Ba2Zn2Bi2O in P63/mmc by r2SCAN+rVV10 (remark: may be too low, without LO-TO splitting) => upper limit of the phonon spectrum 536 cm-1